First-principles data

We ran r2SCAN on orthorhombic ordered Sn0.5Ge0.5TiO4 (Pmmm) (remark: doubtful: the cell and its end members may not have kept one structure) and found that its excess enthalpy over a mechanical mixture of Pmmm GeTiO4 and Pmmm SnTiO4 is 16.34 meV per atom.